When the gas-phase reaction In(OEt)3 + NH3 → In(NH2)(OEt)2 + EtOH is calculated with ωB97M(2)//PBE0-D3(BJ) (remark: not checked against measurements), the heat of reaction at 298 K (ΔH, negative if exothermic) is 18.7 kJ/mol.

When the gas-phase dissociation ZnEt2(AsH3) → ZnEt2 + AsH3 is calculated with B2GP-PLYP-D3(BJ)//ωB97X-D3(BJ) (remark: not checked against measurements), the BDE(0 K) is 0.13 eV.

When interstitial O in amorphous In-Ga-Zn oxide (In:Ga:Zn = 2:3:1) (Fermi level at the conduction band minimum, against ½O2) is calculated with DD-PBE0 (remark: a learned potential made the glass; not checked against measurements, and a related check on crystals missed), the formation energy spread (1σ) over sites at charge 0 is 0.23 eV and the formation energy spread (1σ) over sites at charge -2 is 0.36 eV.

When the etch step (*O)SiF3 + CH2F2(g) → *OCH2F + SiF4(g) (CH2F2 breaking the last Si-O back bond; once the site has reacted with 2 HF) on noncrystalline SiO₂ surface with 4.1 OH per 100 Å² (Si site with initial Si-F bond lengths of 1.56, 1.57 and 1.57 Å and Si-O of 1.60 Å, cleavage of the 1.60 Å bond, 1.45 nm² surface cell) is calculated with r2SCAN+rVV10 (remark: not checked against measurements; one patch of a glass that a learned potential made; one site of one small amorphous model; the surface is metastable, as it has a lower form), the energy change on adsorption of the intact reactant (negative if bound) is -0.38 eV, the energy of reaction for infinitely separated reactants and products is 0.14 eV, the reaction energy ΔE at the most favourable site found (isolated reactants to isolated products) is -0.10 eV and the reaction energy before product desorption (relative to isolated reactants) is -0.28 eV.

When Cl in place of one Al atom in the top plane of the Al/Co-terminated CoAl(110) surface (Cl relaxes off the site) is calculated with BEEF-vdW on rescaled rev-vdW-DF2 geometries (remark: the same calculation in rev-vdW-DF2 missed its lab check on pure metals), the Cl_Al defect formation energy with chemical potentials fixed by gas-phase HCl minus ½ H₂ for Cl and the elemental solid for Al is 1.37 eV and the ΔE_seg (this site minus the equivalent site at 4.1 Å depth) is -4.37 eV.

We ran DD-PBE0 on F interstitial in an amorphous Ga-Zn mixed oxide (Ga:Zn = 1:1 by moles of metal) (site of a threefold-coordinated fluoride anion at charge -1, F–Zn distances of 1.95, 1.97 and 2.43 Å, Fermi energy at the conduction band edge, with respect to ½F₂) (remark: a learned potential made the glass; not checked against measurements; one site in one model) and found that its defect formation energy, q = -1 is -4.44 eV.

We ran r2SCAN+rVV10 on N-adsorbed Mo(110) (θ = 3.6 N/nm², initially adsorbate-free surface) (in-plane supercell area: 0.84 nm2) and found that its mean net atomic charge (Bader) of added N with 3 Mo neighbours is -1.29 e and its average N-Mo distance for added N with 3 bonded Mo neighbors is 2.016 Å.

We ran r2SCAN+rVV10 on SiH2(NHtBu)2 adsorbed on bare Ru(0001) (coverage 0.63 per nm², reacted: split into SiC8H21N2 (on Ru) and H (on Ru), 1 Si-H bond opened) (remark: this method missed its lab check; other products may be lower) and found that its ΔE_ads, reactive, from the gas phase (exothermic < 0) is -4.34 eV.

When gaseous NbF3 (name: niobium trifluoride) is calculated with ωB97M-V without VV10//ωB97X-D3(BJ) (remark: not checked against measurements; a ground state's spin is unsure), the rotationally averaged electronic polarisability in the static limit is 5.96 Å^3.

We ran PBE0-D3(BJ) on the gas-phase reaction SiCl3(acac) → SiCl3 + acac (acac: acetylacetonato) and found that its smallest Si-O interatomic distance to the leaving ligand in the reactant is 1.719 Å, its largest Si-O separation between the centre and the leaving ligand in the reactant is 1.869 Å, its total Wiberg-Mayer bond index to the leaving ligand is 1.02, its q_Bader(leaving ligand) in the reactant is -0.81 e and its electronic dissociation energy with fragments kept at their geometries in the reactant is 499 kJ/mol.

When the reaction Zn(NMe3)2* + 2 F* → Zn vacancy + ZnF2(NMe3)2(g) at a top Zn atom (originally bonded to 4 F and 1 O) on F-terminated wurtzite ZnO(10-10) with 11.9 F/nm² (in-plane supercell area: 1.34 nm2) is calculated with HSE06-D3(BJ)//r2SCAN+rVV10 (remark: not checked against measurements; a state may be metastable; the surface is metastable, as it has a lower form), the etch product desorption energy is 2.75 eV.

We ran r2SCAN+rVV10 on a vacuum-separated Hf₀.₅Zr₀.₅O₂ (001) slab containing 6 cation planes and constructed from the tetragonal structure (space group P42/nmc) (planes indexed in a 3.6 × 3.6 × 5.2 Å lattice, alternating hafnium and zirconium planes, oxygen adatoms bound as peroxide at 1 per 26 Å² on each face) (remark: not checked against measurements; the k-mesh can miss a band edge) and found that its ionisation energy I (mean of top and bottom faces) is 7.35 eV, its mean of the top- and bottom-surface EAs is 3.30 eV and its calculated Eg (counting any surface states) is 4.05 eV.

We ran RPBE on C2H2 adsorbed on bare CoSi2(111), ending in a Si-Co-Si trilayer (coverage 0.91 per nm², intact) (remark: not checked against measurements) and found that its adsorption energy, negative when adsorption is favourable is -2.00 eV.

We ran hybrid DFT (HSE06) on a complex of a Ga vacancy defect and an interstitial H atom (Vac_Ga–Hᵢ) in gallium nitride (charge 0, spin 1, about Cs symmetry, nucleus: Ga with 4 N at 1.93 to 1.95 Å, 1.93 Å from the atom with the most spin, mean of 2 alike, the lower in isotropic coupling's size of 2 such) and found that its nuclear quadrupole coupling constant (NQCC) of gallium-69 is 11.1 MHz, its asymmetry of the EFG tensor is 0.20, its local spin population from Voronoi analysis is -0.006 electrons, its s-orbital spin population in the atom's PAW sphere is -0.006 electrons, its p-orbital spin population in the atom's PAW sphere is -0.011 electrons and its d-projected spin magnetization within the atom's PAW sphere is 0.009 electrons.

When an In atom (bonded to 5 O; to 6 O without the defect; 2.42 Å from the defect) at an O vacancy (charge +2; the missing O was bonded to 2 In, 1 Ga and 1 Zn; nearest metals Zn at 2.0 Å, In at 2.4 Å, Ga at 2.6 Å, In at 2.8 Å and Zn at 3.2 Å) in amorphous InGaZnO₄ quenched at 3 K/ps is calculated with LAK on r2SCAN geometries (remark: such values missed their lab check, which had only other elements; a learned potential made the glass), the C_Q(¹¹⁵In) is 253 MHz.

We ran r2SCAN on HSE06 geometries on an interstitial W atom (Wᵢ) in m-hafnium oxide (-3 charge state, S = 1/2, symmetry close to C1) (remark: this charge is never the stable one) and found that its net unpaired spin on all hafnium atoms combined is 0.22 electrons, its net unpaired spin on all oxygen atoms combined is 0.33 electrons and its net unpaired spin on all tungsten atoms combined is 0.45 electrons.